DFT results

Compound	Symmetry	System	Method	Remark	Result
Ag$_2$CoSnS$_4$	I-42m	+0.8% biaxial strain in the (100) plane	PBEsol+DMFT	-	largest lasting moment of a d shell in the paramagnet 2.838 μB; largest instantaneous moment of a d shell 2.878 μB
NbW$_5$Ta$_2$	I4/mmm	-	PBEsol+DMFT	-	largest lasting moment of a d shell in the paramagnet 0.029 μB; largest instantaneous moment of a d shell 1.697 μB; mass enhancement of the quasiparticles 1.008
Hf$_2$ZrTiN$_4$	Pmm2	-	PBEsol+DMFT	-	largest lasting moment of a d shell in the paramagnet 0.161 μB; largest instantaneous moment of a d shell 1.466 μB; mass enhancement of the quasiparticles 1.123
W$_3$NbSi$_8$	P4/mmm	-	PBEsol+DMFT	-	largest lasting moment of a d shell in the paramagnet 0.083 μB; largest instantaneous moment of a d shell 1.708 μB; mass enhancement of the quasiparticles 1.027
ZrFe$_3$Co$_2$	Imm2	-	PBEsol+DMFT	-	largest lasting moment of a d shell in the paramagnet 2.595 μB; largest instantaneous moment of a d shell 2.796 μB
MgFe$_2$O$_3$	C2/m	at 4.5 GPa	PBEsol+DMFT	not the ground state	largest lasting moment of a d shell in the paramagnet 3.843 μB; largest instantaneous moment of a d shell 3.863 μB
Mg$_3$HfTi$_2$Ir$_3$Ga$_3$	Imm2	-	PBEsol+DMFT	-	largest lasting moment of a d shell in the paramagnet 0.043 μB; largest instantaneous moment of a d shell 1.627 μB
Cr$_3$N$_2$	R-3m	-2.4% uniaxial strain along [1-100]	PBEsol+DMFT	-	largest lasting moment of a d shell in the paramagnet 0.282 μB; largest instantaneous moment of a d shell 1.951 μB; mass enhancement of the quasiparticles 1.378
Nb$_2$RuCo	P4/mmm	-	PBEsol+DMFT	-	largest lasting moment of a d shell in the paramagnet 0.438 μB; largest instantaneous moment of a d shell 1.737 μB; mass enhancement of the quasiparticles 1.371
LaZrCo$_2$Ge$_2$	P-3m1	-	PBEsol+DMFT	-	largest lasting moment of a d shell in the paramagnet 0.214 μB; largest instantaneous moment of a d shell 1.447 μB; mass enhancement of the quasiparticles 1.300
NiCuTe	P4/nmm	-	PBEsol+DMFT	-	largest lasting moment of a d shell in the paramagnet 0.070 μB; largest instantaneous moment of a d shell 0.934 μB; mass enhancement of the quasiparticles 1.244
D03 Fe$_3$Ga	Fm-3m	-	PBEsol+DMFT	-	largest lasting moment of a d shell in the paramagnet 2.354 μB; largest instantaneous moment of a d shell 2.631 μB
Sc3CoIn2	P4/mmm	-	PBEsol+DMFT	-	largest lasting moment of a d shell in the paramagnet 0.519 μB; largest instantaneous moment of a d shell 1.493 μB; mass enhancement of the quasiparticles 1.333
K$_2$RhO$_2$F	P-3m1	-	PBEsol+DMFT	-	largest lasting moment of a d shell in the paramagnet 0.019 μB; largest instantaneous moment of a d shell 1.025 μB
MnPt$_2$Ni$_2$	C2/m	-	PBEsol+DMFT	-	largest lasting moment of a d shell in the paramagnet 3.590 μB; largest instantaneous moment of a d shell 3.744 μB
niobium monoxide (NbO)	Pm-3m	+1% uniaxial strain along [111], other dimensions held	PBEsol+DMFT	-	largest lasting moment of a d shell in the paramagnet 0.109 μB; largest instantaneous moment of a d shell 1.583 μB; mass enhancement of the quasiparticles 1.133
HfTaMo$_2$C$_4$	Cmmm	-	PBEsol+DMFT	-	largest lasting moment of a d shell in the paramagnet 0.103 μB; largest instantaneous moment of a d shell 1.742 μB; mass enhancement of the quasiparticles 1.077
L12 TiPt3	Pm-3m	+1% uniaxial strain along [111]	PBEsol+DMFT	-	largest lasting moment of a d shell in the paramagnet 0.101 μB; largest instantaneous moment of a d shell 1.554 μB; mass enhancement of the quasiparticles 1.077
WC-type molybdenum phosphide	-	-	PBEsol+DMFT	-	largest lasting moment of a d shell in the paramagnet 0.044 μB; largest instantaneous moment of a d shell 1.716 μB; mass enhancement of the quasiparticles 1.092
ScRhPt2	P4/mmm	-	PBEsol+DMFT	-	largest lasting moment of a d shell in the paramagnet 0.116 μB; largest instantaneous moment of a d shell 1.216 μB; mass enhancement of the quasiparticles 1.077
Ti$_2$BTe	R-3m	-	PBEsol+DMFT	-	largest lasting moment of a d shell in the paramagnet 0.113 μB; largest instantaneous moment of a d shell 1.583 μB; mass enhancement of the quasiparticles 1.143
titanium(III) sulfide (Ti$_2$S$_3$)	C2/m	on the lattice of Sc2S3	PBEsol+DMFT	-	largest lasting moment of a d shell in the paramagnet 0.725 μB; largest instantaneous moment of a d shell 1.622 μB; mass enhancement of the quasiparticles 1.602
Co$_4$AlInGaGe	Pmm2	-	PBEsol+DMFT	-	largest lasting moment of a d shell in the paramagnet 0.356 μB; largest instantaneous moment of a d shell 1.384 μB; mass enhancement of the quasiparticles 1.650
W5Ti3	Pm	-	PBEsol+DMFT	-	largest lasting moment of a d shell in the paramagnet 0.159 μB; largest instantaneous moment of a d shell 1.602 μB; mass enhancement of the quasiparticles 1.079